Simulation summary

* Li2Ag4P6O18·2H2O (space group P-1, triclinic): r2SCAN meta-GGA avg. Bader charge (Li) 0.91 e, avg. Bader charge (Ag) 0.74 e, avg. Bader charge (H) 0.64 e, avg. Bader charge (P) 3.87 e, avg. Bader charge (O) -1.53 e
* C14H16CdI2N4O2 (space group C2/c, monoclinic): r²SCAN+rVV10 nearest-neighbour N–H distance 1.02 Å, nearest-neighbour H–C distance 1.08 Å, nearest-neighbour C–O distance 1.22 Å, nearest-neighbour N–C distance 1.34 Å, nearest-neighbour N–Cd distance 2.27 Å, nearest-neighbour Cd–I distance 2.73 Å
* ordered Ba0.5Sr0.5 (space group P2_1/m, monoclinic): r2SCAN meta-GGA single-crystal elastic constant C46 -3.5 GPa
* demicheleite-(Cl) (BiClS) (space group Pnma, orthorhombic): r²SCAN+rVV10 B/G ratio 2.19, speed of longitudinal sound waves 2.66 km s⁻¹, transverse wave speed cT 1.42 km s⁻¹, Debye velocity 1.58 km s⁻¹, Debye temperature (ΘD) 160 K, minimum lattice thermal conductivity 0.35 W m-1 K-1